Computed values

Task: estimate the DFT-r2SCAN result for Pb2InNbO6 in Amm2 (remark: doubtful).
Answer: hole mass (harmonic mean over directions) 0.720 m_e

Task: estimate the DFT-PBE result for GeSi$_{2}$N$_{4}$ in P2$_{1}$/m, no. 11 (+4.5% shear strain between [010] and [100]).
Answer: hole mass (harmonic mean over directions) 1.150 m_e, energy relative to the unstrained cell 5.816 meV/atom and shear stress 3.663 GPa

Task: estimate the DFT-PBEsol result for Li2Sn2O5 in Ccc2 (+0.5% uniaxial strain along [010]).
Answer: hole mass (harmonic mean over directions) 3.354 m_e, energy relative to the unstrained cell 0.075 meV/atom and uniaxial stress, positive in tension 0.322 GPa

Q: What does DFT-PBE give for ScInGaN$_{3}$ in P3m1, no. 156 (-0.8% biaxial strain in the (10-10) plane) (remark: doubtful)?
A: The hole mass (harmonic mean over directions) is 0.683 m_e.